{"compound": "ZrSm2PbO7", "space_group": "No. 74", "system": "(011)-oriented surface", "method": "r²SCAN", "remark": "may be polar", "surface energy [J/m2]": 1.02}
{"compound": "MnPdGe", "space_group": "Ima2", "system": "(211) surface", "method": "r²SCAN", "surface energy [J/m2]": 1.18}
{"compound": "SnCoMn2", "space_group": "No. 44", "system": "(100)-oriented surface", "method": "r²SCAN", "surface energy [J/m2]": 1.30}
{"compound": "ZrSe", "space_group": "No. 109", "system": "(112)-oriented surface", "method": "r²SCAN", "surface energy [J/m2]": 1.37}
{"compound": "GaNaCs2F6", "space_group": "No. 225", "system": "(111)-oriented surface, alternative slab cut", "method": "r²SCAN", "remark": "perhaps lowered by a distortion", "surface energy [J/m2]": 0.79}
{"compound": "Al2FeWSi2", "space_group": "No. 22", "system": "(001)-oriented surface, NM calculation", "method": "r²SCAN", "remark": "may be polar", "surface energy [J/m2]": 1.93}
{"compound": "Pt4Ge2SiB", "space_group": "P21", "system": "(20-1) surface", "method": "PBEsol", "surface energy [J/m2]": 1.29}
{"compound": "Cu4MgSc5", "space_group": "No. 83", "system": "(110)-oriented surface", "method": "r²SCAN", "surface energy [J/m2]": 1.48}
{"compound": "ZrGeSi", "space_group": "No. 63", "system": "(131)-oriented surface", "method": "r²SCAN", "surface energy [J/m2]": 1.40}
{"compound": "LaSCl (lanthanum sulfide chloride)", "space_group": "No. 216", "system": "(211)-oriented surface", "method": "r2SCAN+rVV10", "surface energy [J/m2]": 0.68}
{"compound": "Pt3NiSi4", "space_group": "No. 31", "system": "(101)-oriented surface, NM calculation", "method": "r²SCAN", "surface energy [J/m2]": 1.40}
{"compound": "PdAuIn2", "space_group": "Fm-3m", "system": "(110) surface", "method": "r²SCAN", "surface energy [J/m2]": 0.56}